Calculated properties

Task: estimate the r²SCAN result for Cu5Au2Zn2 (C2, #5).
Answer: resistivity × MFP, worst axis 11.7 ×10⁻¹⁶ Ω m²

Task: estimate the r²SCAN result for Hf3Zr2 (Cmcm, #63).
Answer: cell volume per atom 22.8 Å3/atom

Task: estimate the r²SCAN result for Ta6Co16Si7 G phase.
Answer: mean atoms-in-molecules (AIM) charge on Ta 1.26 e, mean atoms-in-molecules (AIM) charge on Co -0.54 e and mean atoms-in-molecules (AIM) charge on Si 0.14 e

Task: estimate the r²SCAN result for Ti2MnPt3 (P4/mmm, #123).
Answer: intraband plasma frequency 3.81 eV, rms Fermi velocity ⟨v_F²⟩^(1/2) 4.51 ×10⁵ m/s, resistivity–mean free path product (ρλ) 16.7 ×10⁻¹⁶ Ω m², minimum unscreened plasma frequency 3.12 eV, ħω_p (max) 4.11 eV and best-axis ρλ 14.7 ×10⁻¹⁶ Ω m²

Q: What does r2SCAN + SOC give for MoO(P2O7) (C2/m, #12)?
A: The hole-band spin splitting is 0.00 meV, the valence-band linear Rashba/Dresselhaus spin-splitting coefficient is 0.00 eV Å, the conduction-band spin splitting is 0.00 meV and the conduction-band spin-splitting constant α is 0.00 eV Å.

Q: What does r2SCAN+rVV10 give for C11H6Cl2FN (P-1, #2)?
A: The V_zz at the N nucleus is -8.76 ×10²¹ V/m², the η_Q(N) is 0.15, the N NQCC (absolute value) is 4.33 MHz, the frequency of the uppermost N NQR line is 3.41 MHz, the V_zz at the F nucleus is 26.5 ×10²¹ V/m² and the η_Q(F) is 0.24.

Task: estimate the r2SCAN+U result for Ag2ZnMnO4 (P2/m, #10).
Answer: elastic constant C11 205 GPa, elastic constant C12 75.5 GPa, elastic constant C13 97.7 GPa, elastic constant C22 237 GPa, elastic constant C23 90.3 GPa and elastic constant C33 413 GPa

Task: estimate the r2SCAN+U result for Na2GaCrO4 (P2/m, #10).
Answer: electron DOS effective mass 2.0 m0, conduction band effective density of states N_c at 300 K 7.1e+19 cm^-3, CB1–CB2 separation within the CBM spin channel 0.40 eV, effective mass of a hole (m*_h) 5.5 m0, m_dh* 13 m0 and effective density of states in the valence band at 300 K 1.2e+21 cm^-3